Simulation summary

We ran PBEsol on S substituting for O (site 5 of 8) in SrUSe2O8 (space group P-1) (1 in 16) and found that its lattice constant a is 5.966 Å, its lattice parameter b is 6.820 Å, its c-axis lattice parameter is 11.45 Å, its average distance from the dopant site to its nearest neighbor is 2.162 Å and its relative change in volume per atom is 6.020 %.

We ran r2SCAN+D3(BJ) on PtHfSe3Te (space group C2/m) and found that its lattice constant a is 25.94 Å, its lattice parameter b is 3.759 Å, its c-axis lattice parameter is 6.258 Å, its mass per unit volume is 8.208 g/cm^3, its mean NN distance is 2.571 Å and its conventional unit cell angle β is 101.8 °.